Calculated properties

Compound & Symmetry & Case & Theory & Remark & Result \\
\hline
Y2Ni3Si5 & No. 72 & neutral silicon vacancy, 8g position, fractional coordinates 0, 0.24, 0.25, Si-rich chemical potential & r²SCAN & - & ΔEf 1.52 eV \\
SiP2O7 & P63/m & (11-20) surface, ending in half a plane of O over half a plane of O and O & r²SCAN & - & vertical relaxation of surface oxygen (negative towards the centre of the slab) 0.15 Å \\
rutile GeO2 & No. 136 & calcium hopping between interstitial positions, 2+ charge state & r²SCAN & - & migration energy along [0 0 1] 0.27 eV; upper limit of the migration energy for three-dimensional diffusion 1.15 eV \\
B2 RuAl & - & single magnesium impurity atom & r²SCAN & it replaces Ru & ΔH_sol at saturation 0.62 eV; volume change 5.6 Å³ per solute atom \\